Calculated properties

Formula  Symmetry  Case  Method  Volume [Å^3/atom]
MoTa2Si2  P4/mbm  -  DFT-PBEsol  15.0
Cs4Ag2PAs  Amm2  -  DFT-PBEsol  34.1
AlB3P2As2  P3m1  -  rMS-RPBEl  14.8
tetragonal MnN  -  -1.5% uniaxial strain along [110]  DFT-PBEsol  8.4